DFT results

In2PSb [R3m], +1.5% shear strain between [1-100] and [11-20] | vdW-DF | energy relative to the unstrained cell: 0.468 meV/atom | shear stress: 0.313 GPa
Hf4Sn2SiGeO16 [P-4m2], -1.6% uniaxial strain along [110] | SevenNet-l3i5 (machine-learned potential) | energy relative to the unstrained cell: 1.163 meV/atom | uniaxial stress, positive in tension: -1.843 GPa
intermetallic SrHfMn2Ga10 [Pmmm], +1.2% biaxial strain in the (001) plane | MACE-MPA-0 (machine-learned potential) | energy relative to the unstrained cell: 2.263 meV/atom | mean in-plane stress, positive in tension: 1.594 GPa
InGa2AlSb4 (indium gallium aluminum antimonide) [Pmm2], -1.5% uniaxial strain along [100] | PET-OMAD-S (machine-learned potential) | energy relative to the unstrained cell: 1.412 meV/atom | uniaxial stress, positive in tension: -0.988 GPa
intermetallic Ni2Cu3 [C2/m], +1.2% biaxial strain in the (001) plane | PBE | energy relative to the unstrained cell: 2.093 meV/atom | mean in-plane stress, positive in tension: 2.518 GPa
B-type scandium(III) oxide [C2/m], +4.5% uniaxial strain along [001] | rigid-ion Morse (force field) (remark: doubtful: it relaxed to a cell whose proportions differ from the given one's by over 8%) | energy relative to the unstrained cell: 16.78 meV/atom | uniaxial stress, positive in tension: 8.925 GPa
InGaSeTe [P-6m2], +1% biaxial strain in the (0001) plane | LDA | energy relative to the unstrained cell: 1.344 meV/atom | mean in-plane stress, positive in tension: 0.786 GPa
HZO [P-4m2], +2.4% uniaxial strain along [001], other dimensions held | SevenNet-0 (machine-learned potential) | energy relative to the unstrained cell: 4.206 meV/atom | uniaxial stress, positive in tension: 4.670 GPa
Ge5Si3 [R3m], +3% biaxial strain in the (0001) plane | Tersoff (force field) | energy relative to the unstrained cell: 22.54 meV/atom | mean in-plane stress, positive in tension: 5.311 GPa
CuAgBr2 [R3m], -3% uniaxial strain along [0001], other dimensions held | GFN1-xTB (tight binding) | energy relative to the unstrained cell: 5.236 meV/atom | uniaxial stress, positive in tension: -2.023 GPa
SnGe2O6 [C2], -2% biaxial strain in the (010) plane | PBEsol | energy relative to the unstrained cell: 3.126 meV/atom | mean in-plane stress, positive in tension: -1.548 GPa
Ti6CN5 [P2/m], +3% uniaxial strain along [010] | r2SCAN | energy relative to the unstrained cell: 11.88 meV/atom | uniaxial stress, positive in tension: 13.38 GPa